First-principles data

Formula & Symmetry & Case & Theory & Result & expt. \\
\hline
K₂Na₅O₂I₃ & I4/mmm, tetragonal & - & DFT (r2SCAN) & theoretical density 3.30 g/cm3; ΔE vs. competing phases 38 meV atom⁻¹; atomisation energy per atom 2.84 eV atom⁻¹ & - \\
CuMg3O4 & C2/m & - & DFT (r2SCAN) & E_f -2.37 eV atom⁻¹ & - \\
Fe₂UO₆ & P3̄1m, trigonal & - & r2SCAN+U & atomic volume 11.6 A^3/atom & - \\
Ba₆EuS₇ & R3̄, rhombohedral & - & DFT (PBE) & theoretical density 4.44 g/cm3; ΔE vs. competing phases 19 meV atom⁻¹; atomisation energy per atom 4.59 eV atom⁻¹; DOS(EF) 0.34 per eV per atom & - \\
La₂Th₃O₉ & P3̄m1, trigonal & - & DFT (PBE) & calculated Eg 3.99 eV & - \\
Rb2SiAs2 & Ibam & - & DFT (r2SCAN) & theoretical density 3.57 g/cm3; ΔE vs. competing phases -115 meV atom⁻¹; atomisation energy per atom 2.96 eV atom⁻¹ & - \\
KCd2IO6 & R3 & - & DFT (r2SCAN) & net magnetic moment μ 0.00 μ_B/atom & - \\
Mn3Fe2Se6 & P-3m1 & - & DFT (r2SCAN) & theoretical density 5.09 g/cm3; atomisation energy per atom 3.76 eV atom⁻¹; DOS(EF) 0.165 per eV per atom & - \\
BaLu₂HfO₆ & R3, rhombohedral & - & DFT (r2SCAN) & theoretical density 8.86 g/cm3; ΔE vs. competing phases 102 meV atom⁻¹; atomisation energy per atom 7.07 eV atom⁻¹ & - \\
B2 RhGa & Pm-3m & (211) surface & DFT (r2SCAN) & surface energy 1.52 J/m^2 & - \\
CuS & R3̄m, rhombohedral & - & DFT (r2SCAN) & E_f -0.17 eV atom⁻¹ & CuS (P63/mmc): formation enthalpy = -53.1 kJ/mol (298 K) \\
Ca₃Cu₂Zn₂P₄ & P3̄m1, trigonal & - & r2SCAN+rVV10 & E_f -0.93 eV atom⁻¹ & - \\
SrAu3Ge & P4/nmm & - & DFT (r2SCAN) & theoretical density 11.27 g/cm3; ΔE vs. competing phases -26 meV atom⁻¹; atomisation energy per atom 3.74 eV atom⁻¹; DOS(EF) 0.43 per eV per atom & - \\
CsCuS₂ & Cmcm, orthorhombic & - & DFT (PBE) & calculated Eg^dir 0.92 eV & - \\
Li₂Fe₃Ni₉Si₄P₃ & P6̄, hexagonal & - & DFT (r2SCAN) & net magnetic moment μ 0.00 μ_B/atom & - \\
LuPt₂In & Imm2, orthorhombic & - & DFT (r2SCAN) & bulk modulus 144 GPa & - \\